DFT results

crystal & space group & system & theory & calculated band gap [eV] \\
\hline
Nb$_{2}$WRu$_{4}$Co & C2/m, monoclinic & - & GGA-PBEsol & 0.00 \\
ordered Cd$_{0.75}$Mg$_{0.25}$S$_{0.5}$Te$_{0.5}$ & Pmm2, orthorhombic & +1.6% (100) biaxial strain, out-of-plane dimension fixed & HSE & 1.64 \\
ordered LaScHf$_{0.5}$Zr$_{0.5}$Pt$_{2}$ & C222, orthorhombic & - & OFR2 & 0.00 \\
L12 ScIr3 & Pm-3m & at 2 GPa & GGA-PBEsol & 0.00 \\